Computed values

Ni-Rh-Pt compound NiRhPt2 (Cmmm); r2SCAN; electronic density of states at the Fermi level N(E_F): 0.92 per eV per atom
La-Pt-Ga compound La2Pt3Ga2 (Cmcm); r2SCAN; electronic density of states at the Fermi level N(E_F): 0.44 per eV per atom
Ca-Ni-In compound CaNi2In9 (P6/mmm); r2SCAN; electronic density of states at the Fermi level N(E_F): 0.44 per eV per atom
Sc-Ta-Ga compound ScTaGa (P4/nmm); r2SCAN; electronic density of states at the Fermi level N(E_F): 0.34 per eV per atom
Nb-In compound Nb5In2 (C2/m); r2SCAN; electronic density of states at the Fermi level N(E_F): 0.88 per eV per atom
Sr-Rh-Ga compound SrRhGa2 (R-3m); r2SCAN; electronic density of states at the Fermi level N(E_F): 0.49 per eV per atom
La3AuC (lanthanum gold carbide) (P21/m); r2SCAN; electronic density of states at the Fermi level N(E_F): 0.88 per eV per atom
Co3Al3Si4 (Im-3m); r2SCAN; electronic density of states at the Fermi level N(E_F): 0.27 per eV per atom
Y-Zr-In compound YZr5In6 (Immm); r2SCAN; electronic density of states at the Fermi level N(E_F): 0.61 per eV per atom
TiMo2 (I4/mmm); r2SCAN; electronic density of states at the Fermi level N(E_F): 0.71 per eV per atom
V-Fe-Ni-Al compound VFeNiAl (F-43m); r2SCAN; electronic density of states at the Fermi level N(E_F): 0.19 per eV per atom
Cr-Fe-Pt compound CrFe2Pt (P4/mmm); r2SCAN; electronic density of states at the Fermi level N(E_F): 0.36 per eV per atom
La2Ru5Si4 (lanthanum ruthenium silicide) (Fmmm); r2SCAN; electronic density of states at the Fermi level N(E_F): 0.18 per eV per atom
Sc2In3UTe6 (C2/m); r2SCAN+rVV10; electronic density of states at the Fermi level N(E_F): 0.037 per eV per atom
LaFe2Ga2C (lanthanum iron gallium carbide) (P4/mmm); r2SCAN; electronic density of states at the Fermi level N(E_F): 0.42 per eV per atom
Sc6AsP5 (C2/m); r2SCAN; electronic density of states at the Fermi level N(E_F): 0.11 per eV per atom